First-principles data

Al$_{6}$Mn$_{5}$ [Immm, #71]; GGA-PBEsol; mean atomic volume 13.3 Å^3/atom